First-principles data

Ni6PtMn [Fm-3m], under biaxial strain of -1.2% in the (111) plane / SevenNet-0 (machine-learned potential) / strain energy 3.393 meV atom⁻¹ / mean in-plane normal stress in the tension-positive convention -3.989 GPa